zinc-blende TcN was studied in r²SCAN+rVV10, where its ρ equals 7.92 g cm⁻³, its formation energy with respect to competing phases equals 165 meV/atom, its atomisation energy per atom equals 5.75 eV/atom and its N(E$_F$) equals 0.43 per eV per atom. orthorhombic scandium titanium vanadium boride (ScTi$_2$VB$_8$) (Fmmm) was studied in r²SCAN, where its intrinsic resistivity at 300 K equals 10.2 micro-ohm cm. When FeSi (P213) is measured, the density is 6.1 g/cm³ (cubic, 298 K). Within r²SCAN, naquite (FeSi) is found to have a ρ of 6.35 g cm⁻³, an atomisation energy per atom of 4.94 eV/atom and a N(E$_F$) of 0.328 per eV per atom. Within r²SCAN, monoclinic Nb$_3$Mo$_2$ReAl$_2$ intermetallic (C2) is found to have a G of 110 GPa and a Young modulus of 281 GPa. monoclinic BaLaNiNbO$_6$ (P2$_1$/m) was studied in r²SCAN+U (remark: without LO-TO splitting), where its top zone-centre optical mode equals 802 cm-1. MnNiAl2 (P4/mmm) was studied in r²SCAN, where its average volume per atom equals 12.8 Å^3/atom. monoclinic Cs$_2$Cd$_2$InAlTe$_6$ (C2/c) (temperature: 300) was studied in r²SCAN, where its κ$_L$ along the highest-κ direction at 300 K (r2SCAN, BTE) equals 0.33 W/(m·K), its isotropic average of the lattice thermal conductivity tensor at 300 K without isotopic disorder (phonon Boltzmann equation, r2SCAN meta-GGA) equals 0.28 W/(m·K), its τ$_{4ph}$⁻¹/τ$_{tot}$⁻¹ for heat-carrying modes (r2SCAN-BTE, T = 300 K) equals 30.1 %, its MFP below which phonons contribute 50% of κ$_{lat}$ at 300 K (r²SCAN, BTE) equals 3.0 nm, its κ$_{lat}$ along the a axis at 300 K from the phonon Boltzmann equation in r2SCAN equals 0.33 W/(m·K) and its lattice contribution to the thermal conductivity along b at 300 K (Boltzmann transport, r2SCAN meta-GGA) equals 0.31 W/(m·K). Within r²SCAN, orthorhombic strontium lanthanum rhodium oxide (SrLaRh$_2$O$_6$) (Pmn2$_1$) is found to have a ρ of 7.12 g cm⁻³, a formation energy with respect to competing phases of 2 meV/atom, an atomisation energy per atom of 5.49 eV/atom and a N(E$_F$) of 0.39 per eV per atom. triclinic HfP$_2$O$_7$ (P$\bar{1}$) was studied in r²SCAN, where its electronic part of the relative permittivity (ε$_{el}$) equals 2.74, its lowest zone-center optical phonon frequency equals 48 cm-1 and its maximum zone-center phonon frequency with LO-TO splitting equals 1291 cm-1. As measured, Mg2SiO4 (Pnma) has a static permittivity of 6.2 (forsterite, 298 K). olivine Mg$_2$SiO$_4$ was studied in r²SCAN, where its static ε$_r$ equals 6.8. rhombohedral francium niobium oxide (FrNb$_3$O$_8$) (R$\bar{3}$c) was studied in HSE06, where its average volume per atom equals 19.4 Å^3/atom. the tetragonal PbTiO$_3$(001) surface (P4mm) was studied in r²SCAN, where its surface formation energy equals 0.68 J m-2.